Simulation summary

- amorphous InGaZnO_x (In/Ga/Zn molar ratio 1/1/2), In atom (neighbours O at 2.06, 2.22, 2.26, 2.33, 2.52 and 2.55 Å; nearest metal Zn at 2.77 Å; 2.78 Å from the defect) with the most spin in its sphere at an O vacancy (charge +1; the missing O was bonded to 2 In and 2 Zn; nearest metals Zn at 1.7 Å, In at 2.3 Å, In at 2.8 Å, Zn at 3.1 Å and Ga at 3.1 Å): HSE06 on r2SCAN geometries (remark: a learned potential made the glass; it may ionize in a larger cell; this form is never the stable one in HSE06) s-projected atomic spin population (PAW sphere) 0.103 electrons, p component of the local spin magnetization in the PAW sphere 0.044 electrons, atomic d spin population ρ_d within the PAW radius 0.005 electrons